adsorbate-free wurtzite-type ZnO(10-10), Cl atom (in Cl3Hf; bonded to Hf, and to Zn of the surface; one of 2 alike) of the adsorbed product of the step HfCl4 → HfCl3* + Cl*, adsorbed at a surface density of 0.75 × 10¹⁴ per cm² / HSE06 ΔSCF on r2SCAN+rVV10 geometries (remark: its lab check passed, but had no case like this; the product may have lower forms) / core-level Cl 2p3/2 binding energy (from the vacuum level of the adsorbate-free surface, calibrated to one measured line): 204.57 eV
Ir(111) with a quarter monolayer of O adsorbed at fcc hollows in a (2×2) pattern, Cl atom (in Cl2P; bonded to P, and to Ir of the surface) of reacted PCl3 (split into Cl2P (on Ir and O) and Cl (on Ir)), adsorbed at a surface density of 0.98 × 10¹⁴ per cm² / RPBE ΔSCF on r2SCAN+rVV10 geometries (remark: its lab check passed, but had no case like this; other products may be lower) / core-level Cl 2p3/2 binding energy (from the Fermi level, calibrated to one measured line): 198.91 eV
Ru(0001) with a quarter monolayer of atomic oxygen adsorbed at hcp hollows in a (2×2) arrangement, Cl atom (bonded to Si) of intact adsorbed SiCl2, adsorbed at a surface density of 0.99 × 10¹⁴ per cm² / RPBE ΔSCF on r2SCAN+rVV10 geometries (remark: its lab check passed, but had no case like this; a bond of the surface opens) / core-level Cl 2p3/2 binding energy (from the Fermi level, calibrated to one measured line): 199.00 eV
bare, unpassivated (110) NiAl, Cl atom (bonded to Mo, and to Al of the surface; Cl-Mo 2.68 Å, Cl-surface Al 2.25 Å) of intact adsorbed MoOCl4, adsorbed at a surface density of 1.08 × 10¹⁴ per cm² / RPBE ΔSCF on r2SCAN+rVV10 geometries (remark: its lab check passed, but had no case like this; may be in another magnetic state; at best metastable, as a reacted form is lower) / core-level Cl 2p3/2 binding energy (from the Fermi level, calibrated to one measured line): 198.34 eV
bare, unpassivated (110) RuAl, Cl atom (in Cl2Si; bonded to Si; one of 2 alike) of reacted Si2Cl6 (split into Cl3Si2 (on Ru) and 3 × Cl (on Al and Ru)), adsorbed at a surface density of 1.00 × 10¹⁴ per cm² / r2SCAN ΔSCF on r2SCAN+rVV10 geometries (remark: its lab check passed, but had no case like this; other products may be lower) / core-level Cl 2p3/2 binding energy (from the Fermi level, calibrated to one measured line): 198.73 eV
hydroxylated α-Al2O3(0001), with 15.3 bridging OH per nm², Cl atom (in Cl2Zr; bonded to Zr) of the adsorbed product of the step O-H* + O-ZrCl3* → (O)2ZrCl2* + HCl (earlier: ZrCl4 binds at O-H and loses Cl as HCl), coverage 0.73 per nm² / HSE06 ΔSCF on r2SCAN+rVV10 geometries (remark: its lab check passed, but had no case like this; the product may have lower forms) / core-level Cl 2p3/2 binding energy (from the vacuum level of the adsorbate-free surface, calibrated to one measured line): 202.26 eV
amorphous HfO2 with 6.7 OH per nm², Cl atom (in C3H7Cl2Si; bonded to Si; one of 2 alike) of reacted Si(nPr)Cl3 (split into C3H7Cl2Si (on O) and Cl (on Hf)), coverage 0.84 per nm² / HSE06 ΔSCF on r2SCAN+rVV10 geometries (remark: its lab check passed, but had no case like this; one small patch, and a learned potential made the glass; other products may be lower) / core-level Cl 2p3/2 binding energy (from the vacuum level of the adsorbate-free surface, calibrated to one measured line): 204.64 eV
α-cristobalite SiO2(101) with 4.9 single silanols per nm², Cl atom (in CH3Cl3MoO; bonded to Mo; accepting an H bond from O; one of 3 alike) of the adsorbed product of the step O-MoCl4* + MeOH → O-MoCl3(OMe)* + HCl (earlier: MoCl5 binds at O-H and loses Cl as HCl), coverage 0.61 per nm² / PBEsol ΔSCF on r2SCAN+rVV10 geometries (remark: its lab check passed, but had no case like this; the product may have lower forms) / core-level Cl 2p3/2 binding energy (from the vacuum level of the adsorbate-free surface, calibrated to one measured line): 204.48 eV
hydroxylated monoclinic ZrO₂(-111) surface (4.5 bridging OH/nm²), Cl atom (in Cl2HSi; bonded to Si) of reacted SiHCl3 (split into Cl2HSi (on O and Zr) and Cl (on Zr)), adsorbed at a surface density of 0.75 × 10¹⁴ per cm² / r2SCAN ΔSCF on r2SCAN+rVV10 geometries (remark: its lab check passed, but had no case like this; other products may be lower) / core-level Cl 2p3/2 binding energy (from the vacuum level of the adsorbate-free surface, calibrated to one measured line): 203.13 eV
AlN(0001), with NH2 on three in four of the top Al atoms and NH3 on the rest, Cl atom (bonded to Al; accepting an H bond from N; one of 3 alike) of intact adsorbed AlCl3, coverage 1.00 per nm² / r2SCAN ΔSCF on r2SCAN+rVV10 geometries (remark: its lab check passed, but had no case like this; the slab has an unscreened polarization field; the slab's own field lowers the top's lines by roughly 0.55 eV against the substrate's) / core-level Cl 2p3/2 binding energy (from the vacuum level of the adsorbate-free surface, calibrated to one measured line): 201.35 eV
hydroxyl-covered anatase TiO₂(001) with a terminal OH density of 4.7 × 10¹⁴ cm⁻², Cl atom (in Cl2Ti; bonded to Ti; accepting an H bond from O; one of 2 alike) of the adsorbed product of the step O-H* + O-TiCl3* → (O)2TiCl2* + HCl (earlier: TiCl4 binds at O-H and loses Cl as HCl), adsorbed at a surface density of 0.78 × 10¹⁴ per cm² / r2SCAN ΔSCF on r2SCAN+rVV10 geometries (remark: its lab check passed, but had no case like this; the real surface's full reconstruction is left out; the product may have lower forms) / core-level Cl 2p3/2 binding energy (from the vacuum level of the adsorbate-free surface, calibrated to one measured line): 204.43 eV
O-covered Mo(110) (0.50 ML, threefold sites, 2×1), Cl atom (in Cl4Mo; bonded to Mo, and to Mo of the surface) of reacted MoCl5 (split into Cl4Mo (on Mo and O) and Cl (on Mo)), adsorbed at a surface density of 0.89 × 10¹⁴ per cm² / r2SCAN ΔSCF on r2SCAN+rVV10 geometries (remark: its lab check passed, but had no case like this; other products may be lower) / core-level Cl 2p3/2 binding energy (from the Fermi level, calibrated to one measured line): 198.61 eV
clean W(110) surface, Cl atom (in Cl4Mo; bonded to Mo, and to W of the surface; one of 2 alike) of the adsorbed product of the step MoCl5 → MoCl4* + Cl*, adsorbed at a surface density of 0.88 × 10¹⁴ per cm² / PBEsol ΔSCF on r2SCAN+rVV10 geometries (remark: its lab check passed, but had no case like this; the product may have lower forms) / core-level Cl 2p3/2 binding energy (from the Fermi level, calibrated to one measured line): 198.99 eV
clean Co(0001) surface, Cl atom (in Cl2Si; bonded to Si, and to Co of the surface) of reacted SiHCl3 (split into Cl2Si (on Co), H (on Co) and Cl (on Co)), adsorbed at a surface density of 1.19 × 10¹⁴ per cm² / RPBE ΔSCF on r2SCAN+rVV10 geometries (remark: its lab check passed, but had no case like this; other products may be lower) / core-level Cl 2p3/2 binding energy (from the Fermi level, calibrated to one measured line): 198.82 eV
H/Si(111) (1 ML, one H on each top Si), Cl atom (bonded to Si of the surface; one of 2 alike) of reacted Cl2 (split into 2 × Cl (on Si)), adsorbed at a surface density of 0.87 × 10¹⁴ per cm² / PBEsol ΔSCF on r2SCAN+rVV10 geometries (remark: other products may be lower) / core-level Cl 2p3/2 binding energy (from the vacuum level of the adsorbate-free surface, calibrated to one measured line): 203.61 eV
InGaZnO₄ (amorphous, bare surface), Cl atom (bonded to Si; one of 2 alike) of intact adsorbed SiHCl3, adsorbed at a surface density of 0.86 × 10¹⁴ per cm² / HSE06 ΔSCF on r2SCAN+rVV10 geometries (remark: its lab check passed, but had no case like this; one small patch, and a learned potential made the glass; partly dissociated, with a bond stretched by over 18%; at best metastable, as a reacted form is lower) / core-level Cl 2p3/2 binding energy (from the vacuum level of the adsorbate-free surface, calibrated to one measured line): 205.83 eV
clean NiSi(010) surface (indexed in Pnma with b as the shortest axis), Cl atom (bonded to Zr, and to Ni of the surface) of intact adsorbed ZrCl4, adsorbed at a surface density of 0.89 × 10¹⁴ per cm² / RPBE ΔSCF on r2SCAN+rVV10 geometries (remark: its lab check passed, but had no case like this; the thin slab distorts; the surface is metastable, as it has a lower form; a bond of the surface opens) / core-level Cl 2p3/2 binding energy (from the Fermi level, calibrated to one measured line): 198.58 eV
clean Rh(111) surface, Cl atom (bonded to 3 Rh of the surface) of reacted AlCl3 (split into AlCl2 (on Rh) and Cl (on Rh)), adsorbed at a surface density of 1.01 × 10¹⁴ per cm² / r2SCAN ΔSCF on r2SCAN+rVV10 geometries (remark: its lab check passed, but had no case like this; other products may be lower) / core-level Cl 2p3/2 binding energy (from the Fermi level, calibrated to one measured line): 198.74 eV
uncovered (111) face of CoSi₂ with a terminal silicon–cobalt–silicon trilayer, Cl atom (in Cl2Si; bonded to Si; one of 2 alike) of reacted SiHCl3 (split into Cl2Si (on Co and Si), H (on Si) and Cl (on Co and Si)), adsorbed at a surface density of 0.91 × 10¹⁴ per cm² / PBEsol ΔSCF on r2SCAN+rVV10 geometries (remark: its lab check passed, but had no case like this; other products may be lower) / core-level Cl 2p3/2 binding energy (from the Fermi level, calibrated to one measured line): 199.18 eV
β-Si₃N₄(0001) slab terminated by 6.0 NH₂ and 6.0 NH per square nanometer of surface, Cl atom (in Cl4Si2; bonded to Si; Cl-Si 2.17 Å) of the adsorbed product of the step N-H* + N-Si(SiCl3)Cl2* → (N)2Si(SiCl3)Cl* + HCl (earlier: Si2Cl6 binds at N-H and loses Cl as HCl; SiCl3 = trichlorosilyl), adsorbed at a surface density of 0.67 × 10¹⁴ per cm² / r2SCAN ΔSCF on r2SCAN+rVV10 geometries (remark: its lab check passed, but had no case like this; the product may have lower forms) / core-level Cl 2p3/2 binding energy (from the vacuum level of the adsorbate-free surface, calibrated to one measured line): 202.18 eV